Computed values

When RuAl12 in Im-3 is calculated with HSE06, the density of states within about 0.4 eV of the Fermi level is 0.228 states/eV per atom.